Calculated properties

r2SCAN meta-GGA run on ZrTi₂MoZn₂ [Cmmm, no. 65], -3% uniaxial strain parallel to [001] finished: N(E) within ~0.2 eV of E_F = 0.845 states/eV per atom, strain energy = 4.880 meV per atom, tension-positive uniaxial stress = -3.166 GPa
r2SCAN meta-GGA run on Sc4PAsBi2 [P2/m], -3% biaxial strain in the (010) plane, other dimensions held finished: N(E) within ~0.2 eV of E_F = 0.202 states/eV per atom, strain energy = 27.02 meV per atom, average of the two in-plane principal stresses (tension taken as positive) = -6.531 GPa